Computed values

DFT (PBEsol) predicts that Ag3Zn2F7 (I4/mmm) (at 4 GPa) has a computed bandgap of 0.9 eV.
DFT (PBEsol) gives Ba₃ZrTi₂O₉ (Amm2) (+1% biaxial strain in the (001) plane) an E_strain of 2.558 meV per atom and an average in-plane stress (tensile positive) of 3.349 GPa.
MACE-MPA-0 (machine-learned potential) gives NiAu₂ (C2/m) (remark: without LO-TO splitting) a top zone-centre optical mode of 198 cm^-1.
EAM (force field) gives CoAg₂Ni₆Cu₆ (Fmm2) (at 2 GPa) an average volume per atom of 12 Å^3/atom.